According to r2SCAN on r2SCAN+rVV10 geometries, a surface O atom (bonded to H and 2 Al; accepting an H bond from O; level with the surface's top heavy atom; one of 21 alike) of hydroxylated α-Al2O3(0001), with 15.3 bridging OH per nm² has a Bader charge on O in the ground state of -1.46 e, a Q_Bader of O (final state, incl. core-hole charge) of -0.89 e and a difference between the highest and lowest initial-state O 1s shifts of like atoms of 0.37 eV. According to B2GP-PLYP-D3(BJ)//ωB97X-D3(BJ), the loss of PH3 from InCl2(PH3) to give InCl2 in the gas phase (remark: not checked against measurements) has a 0 K bond dissociation energy of 0.49 eV.